DFT results

orthorhombic InAlPAs (space group P2221) by DFT (PBEsol) (remark: without LO-TO splitting) → ω_max(Γ) 391 cm-1
orthorhombic Sr2La2NaLiS2Se4 (space group Amm2) by DFT (PBEsol) → total (electronic + ionic) dielectric constant 17
monoclinic In2Ga2AsSb2P (space group Pm) by SOGGA → formation energy per atom -0.1 eV/atom
tetragonal La3AuZn2 (space group P4/mmm) by HSE12 → electronic density of states near the Fermi level (within about 0.2 eV) 0.615 states/eV per atom
K3In2I5 (space group I4/mmm) by DFT (PBEsol) → hole eff. mass (directional harmonic avg.) 0.345 mₑ, Hill shear modulus 6.23 GPa, Hill-averaged Young's modulus 16.34 GPa, elastic stiffness constant C11 23.16 GPa, elastic stiffness constant C12 16.63 GPa
KGaSe2 (space group I4/mcm), on the lattice of KGaPo2 by hybrid DFT (HSE06) → theoretical bandgap 2.2 eV
tetragonal Al4PAs2Sb (space group P-42m) by DFT (r2SCAN) → electron effective mass 0.22 mₑ
tetragonal Hf5Hg (space group P4/mmm) by DFT (PBEsol) → softest optical mode frequency at q = 0 (negative if unstable) 53.28 cm-1
rhombohedral MgB2GeO6 (space group R-3), +4.5% equibiaxial strain in (11-20) by r2SCAN+rVV10 → theoretical bandgap 4.8 eV
cubic CaPdAu4 (space group F-43m) by OFR2 → cell volume per atom 19 Å³/atom
orthorhombic Sc2InN3 (space group Immm), -0.8% equibiaxial strain in (010) by DFT (r2SCAN) → softest optical mode frequency at q = 0 (negative if unstable) 148.0 cm-1, mean κ_lat (T = 300 K) 17.08 W/(m·K), directionally averaged lattice thermal conductivity at 300 K without isotope scattering 17.10 W/(m·K)
BTeF (space group P3m1) by r2SCAN+D3(BJ) → cell volume per atom 20 Å³/atom